First-principles data

At the DFT (r2SCAN) level, Sr2PdCu3Sn4 [P-4m2] shows a states at the Fermi level of 0.42 per eV per atom. At the DFT (r2SCAN) level, SnGe<sub>7</sub> [P-43m, cubic] shows a states at the Fermi level of 0.006 per eV per atom. At the DFT (r2SCAN) level, SrCoIrP<sub>2</sub> [I-4m2, tetragonal] shows a states at the Fermi level of 0.44 per eV per atom. According to DFT (r2SCAN), La<sub>2</sub>Cu<sub>3</sub>Si<sub>5</sub> [Ibam, orthorhombic] has a states at the Fermi level of 0.28 per eV per atom. At the DFT (r2SCAN) level, monoclinic WP<sub>2</sub> shows a states at the Fermi level of 0.25 per eV per atom. At the DFT (r2SCAN) level, CaPd<sub>4</sub>Al<sub>8</sub> [I4/mmm, tetragonal] shows a states at the Fermi level of 0.26 per eV per atom. At the DFT (r2SCAN) level, CuGe<sub>3</sub>P<sub>4</sub> [Pmn2<sub>1</sub>, orthorhombic] shows a states at the Fermi level of 0.13 per eV per atom. At the DFT (r2SCAN) level, MoNi<sub>4</sub>Pt<sub>3</sub> [I4/mmm, tetragonal] shows a states at the Fermi level of 0.93 per eV per atom. According to DFT (r2SCAN), Y3FeCo8 [R-3m] has a states at the Fermi level of 0.98 per eV per atom. According to r2SCAN+rVV10, BaPtBi [Imma, orthorhombic] has a states at the Fermi level of 0.41 per eV per atom. At the DFT (r2SCAN) level, TaIr4Al5 [P4/mmm] shows a states at the Fermi level of 0.17 per eV per atom. At the DFT (r2SCAN) level, Pd2Pt8Zn [C2/m] shows a states at the Fermi level of 1.16 per eV per atom.